Calculated properties

Task: estimate the r2SCAN shifted to the HSE06 gap result for Ca3PdP2 (Pnma).
Answer: long-wavelength refractive index 3.27, electronic dielectric constant 10.7, real part of the complex refractive index at 589 nm 3.64, long-wavelength birefringence 0.196, Δn(589 nm) 0.211 and direct-transition absorption onset at α = 1 × 10⁴ cm⁻¹ 0.87 eV

Task: estimate the hybrid DFT (HSE06) result for C<sub>8</sub>H<sub>14</sub>N<sub>2</sub>O<sub>9</sub> (#4).
Answer: computed lowest direct bandgap 6.26 eV and computed band gap including spin-orbit coupling 6.13 eV